{"compound": "NbLiN2", "space_group": "Pnma", "method": "DFT (r2SCAN)", "E_f [eV/atom]": -1.15}
{"compound": "V2NbO6", "space_group": "P42/mnm", "method": "DFT (r2SCAN)", "E_f [eV/atom]": -2.75}
{"compound": "Ta2La2CaLi2SiO12", "space_group": "I41/acd", "method": "DFT (r2SCAN)", "E_f [eV/atom]": -3.24}
{"compound": "Nb2NiBa3O9", "space_group": "P63/mmc", "method": "DFT (PBEsol)", "E_f [eV/atom]": -2.70}
{"compound": "VCu2CsSe4", "space_group": "Ama2", "method": "DFT (r2SCAN)", "E_f [eV/atom]": -0.86}
{"compound": "Cs6K6Ge8Ta6Si4O45", "space_group": "P1", "method": "DFT (r2SCAN)", "E_f [eV/atom]": -2.46}
{"compound": "TcCuO4", "space_group": "Pna21", "method": "r2SCAN+U+rVV10", "E_f [eV/atom]": -1.27}
{"compound": "SnCd2GeP4", "space_group": "I-4", "method": "DFT (r2SCAN)", "E_f [eV/atom]": -0.17}